Calculated properties

1. TaRu4Al3 (P4/mmm, tetragonal): r2SCAN meta-GGA bulk elastic modulus 239 GPa
2. Hf2IrZn (Fm-3m, cubic): r2SCAN meta-GGA bulk elastic modulus 168 GPa
3. Pb2Mn3O8 (C2/m, monoclinic): r2SCAN+U+rVV10 bulk elastic modulus 81 GPa
4. As2SeS2 (P2_1/c, monoclinic): r2SCAN+rVV10 bulk elastic modulus 20 GPa
5. KSr2Ni5Ge5 (P4/nmm, tetragonal): r2SCAN+rVV10 bulk elastic modulus 34 GPa
6. Sc2MoSi2 (P4/mbm, tetragonal): DFT (PBEsol) bulk elastic modulus 135 GPa
7. Y3BiO6 (Ia-3): r2SCAN meta-GGA bulk elastic modulus 143 GPa
8. MgZr2MoN4 (I-4m2, tetragonal): DFT (PBEsol) bulk elastic modulus 261 GPa
9. Nd2O2(CO3) (Cmcm, orthorhombic): r2SCAN meta-GGA bulk elastic modulus 128 GPa
10. CsY3Te4 (R-3m, rhombohedral): DFT (PBEsol) bulk elastic modulus 43 GPa
11. Na2IrN (P3_112, trigonal): r2SCAN meta-GGA bulk elastic modulus 46 GPa
12. Hg4ZnTe5 (R3m, rhombohedral): r2SCAN+rVV10 bulk elastic modulus 44 GPa
13. Ba2Ru2Cu4As5 (I4/mmm, tetragonal): r2SCAN meta-GGA bulk elastic modulus 77 GPa
14. Ba21OSe6S8F12 (Cm, monoclinic): r2SCAN meta-GGA bulk elastic modulus 43 GPa
15. Y4HfN5 (R-3m, rhombohedral): r2SCAN meta-GGA bulk elastic modulus 190 GPa
16. Li2B6O9F2 (Cc, monoclinic): r2SCAN meta-GGA bulk elastic modulus 40 GPa
17. Pb2Bi2Cu2O4TeSe (Pmma, orthorhombic): r2SCAN+rVV10 bulk elastic modulus 52 GPa
18. Fe8AuAl (R3m): r2SCAN meta-GGA bulk elastic modulus 161 GPa
19. wurtzite-derived Mg2PN3: r2SCAN+rVV10 bulk elastic modulus 164 GPa
20. ScH2Br (P21/c): r2SCAN meta-GGA bulk elastic modulus 16 GPa
21. Ni5CuGe3 (P6_3/mcm, hexagonal): r2SCAN meta-GGA bulk elastic modulus 187 GPa
22. Ba2CoSbO6 (Amm2, orthorhombic): r2SCAN+U bulk elastic modulus 119 GPa
23. La2CoCuGe2N2 (P-4m2, tetragonal): DFT (PBEsol) bulk elastic modulus 134 GPa
24. ScSbO4 (I4_1md, tetragonal): r2SCAN meta-GGA bulk elastic modulus 192 GPa